r²SCAN+rVV10 gives LiGeBO4 in R-3 a total magnetic moment per atom of 0.00 Bohr magnetons per atom. DFT (r2SCAN) predicts that LaAlNb2O8 in P-3m1 has a total magnetic moment per atom of 0.00 Bohr magnetons per atom. r²SCAN+rVV10 predicts that La2MgO4 in Cmce has a total magnetic moment per atom of 0.00 Bohr magnetons per atom. HSE06+D3 predicts that GaSeBr in R3m has a total magnetic moment per atom of 0.00 Bohr magnetons per atom.